DFT results

Task: estimate the r²SCAN on r²SCAN+rVV10 geometries result for a C atom (in C12H31MoN4; bonded to 3 H and C; C-C 1.53 Å; one of 3 alike) of the adsorbed product of the step O-H* + Mo(NtBu)2(NMe2)2 → O-Mo(NtBu)(NHtBu)(NMe2)2* on α-cristobalite SiO2 (101) with silanol number α_OH = 4.9 nm⁻² (single silanols) (adsorbed at a surface density of 0.61 × 10¹⁴ per cm²) (remark: the product may have lower forms).
Answer: ground-state Bader charge of C 0.04 e, Q_Bader of C (final state, incl. core-hole charge) -1.08 e, Bader electrons gained by the adsorbate upon core-hole creation (overestimates the charge transfer) 0.08 and initial-state ΔBE(C 1s) range across like atoms (max − min) 0.20 eV